| crystal | space group | method | remark | longitudinal speed of sound in a polycrystal [km/s] | transverse speed of sound in a polycrystal [km/s] | elastic Debye temperature [K] | observed |
|---|---|---|---|---|---|---|---|
| A15 PtMo3 | Pm-3n, no. 223 | PET-OMat-S (machine-learned potential) | - | 5.215 | 2.432 | 325.9 | - |
| ordered In0.25Ga0.25Al0.5Sb0.5As0.5 | Pm, no. 6 | LDA | - | 4.584 | 2.577 | 286.6 | - |
| Al2Ga2InYN6 | P1, no. 1 | PBEsol | - | 7.138 | 3.797 | 544.4 | - |
| ordered InAl0.5Ga0.5S3 | R3, no. 146 | PBEsol | - | 5.344 | 2.630 | 326.3 | - |
| Ca3CO | Pm-3m, no. 221 | MACE-MPA-0 (machine-learned potential) | - | 5.941 | 3.657 | 447.8 | - |
| Au | - | EAM (force field) | - | 3.196 | 1.283 | 165.4 | longitudinal speed of sound 3240 m/s (293 K, hard drawn), transverse speed of sound 1200 m/s (293 K, hard-drawn), Debye temperature 165 K (low-temperature value) |
| A15 IrNb3 | - | PET-OMat-S (machine-learned potential) | - | 5.645 | 3.094 | 396.9 | Debye temperature 409 K (A15) |
| In2GaAl3P6 | P31m | GFN1-xTB (tight binding) | - | 5.776 | 3.094 | 361.5 | - |
| rock-salt CaTe | Fm-3m | PBEsol | - | 4.088 | 2.386 | 250.2 | - |
| AlN (aluminum nitride) | Fm-3m, no. 225 | MACE-MPA-0 (machine-learned potential) | - | 11.52 | 7.357 | 1190 | AlN (P63mc): longitudinal speed of sound 10.79 km/s (ceramic, average over several tests, plate impact tests); AlN (wurtzite, P63mc): transverse speed of sound 6333 m/s, Debye temperature 1150 K |
| ordered Al0.75Ga0.25As0.5Sb0.5 | Pm, no. 6 | PET-MAD-S 1.6 (machine-learned potential) | - | 4.865 | 2.769 | 309.1 | - |
| ordered In0.25Al0.5Ga0.25Sb | Pmm2, no. 25 | MACE-MPA-0 (machine-learned potential) | - | 4.053 | 2.186 | 230.6 | - |
| LuReNiAl intermetallic | F-43m, no. 216 | PET-OMat-S (machine-learned potential) | - | 3.979 | 1.875 | 249.7 | - |
| In4Sb3P | P-43m | PET-MAD-S 1.6 (machine-learned potential) | - | 3.714 | 1.974 | 205.9 | - |
| antiperovskite Ca3NBi | - | PBE | - | 4.946 | 3.135 | 356.7 | - |
| Mg3ZnCd2Te6 (magnesium zinc cadmium telluride) | Cm, no. 8 | PBEsol | - | 3.504 | 1.705 | 178.4 | - |
| MnZnSe2 (manganese zinc selenide) | P-3m1, no. 164 | PBEsol | - | 3.931 | 1.769 | 223.9 | - |
| Si | - | rSCAN | - | 9.046 | 5.480 | 663.5 | longitudinal speed of sound 8.95 km/s (298 K, isotropic average from elastic moduli), transverse speed of sound 5.84 km/s (approximate, anisotropic), Debye temperature 649 K (0 K, from elastic constants) |
| NaCl-type NaBr | - | PBE | - | 3.318 | 1.895 | 207.8 | longitudinal speed of sound 3.357 km/s (rock salt, 298 K, Hill average of single-crystal elastic constants, ultrasonic pulse), transverse speed of sound 1.928 km/s (rock salt, 298 K, Hill average of single-crystal elastic constants, ultrasonic pulse), Debye temperature 224 K (NaCl structure, from elastic constants, near 0 K) |
| ordered AlP0.25As0.75 | Amm2, no. 38 | LDA | - | 6.279 | 3.575 | 424.0 | - |
| ordered Y2Mg0.5Zn0.5Se4 | F-43m, no. 216 | PBE | - | 4.208 | 2.134 | 235.0 | - |
| ordered Sn0.625Si0.25Ge0.125 | I-42m, no. 121 | PET-MAD-S 1.6 (machine-learned potential) | - | 4.074 | 2.228 | 239.1 | - |
| Ge | - | PW91 | doubtful | 4.795 | 2.863 | 327.4 | longitudinal speed of sound 5.41 km/s, transverse speed of sound 3.18 km/s (298 K, quasi-isotropic), Debye temperature 370 K (diamond, 0 K) |
| In2GaPAs2 | Imm2 | PET-OMat-S (machine-learned potential) | - | 4.357 | 2.459 | 273.2 | - |
| Al2B2Sb3P | Fmm2, no. 42 | MACE-MPA-0 (machine-learned potential) | - | 4.945 | 2.394 | 289.2 | - |
| In2TeS2 | Cc, no. 9 | PBEsol | - | 2.940 | 1.655 | 178.9 | - |
| CdTe (cadmium telluride) | - | r2SCAN | - | 3.234 | 1.578 | 161.0 | longitudinal speed of sound 3.4 km/s (zincblende, 300 K), transverse speed of sound 1.7 km/s (zincblende, 300 K), Debye temperature 158 K |
| Al3Ga3As3SbP2 | P31m, no. 157 | MACE-MPA-0+D3(BJ) (machine-learned potential) | - | 5.513 | 2.895 | 340.1 | - |
| zinc-blende Si0.5Ge0.5 | - | r2SCAN | - | 6.573 | 4.035 | 478.2 | - |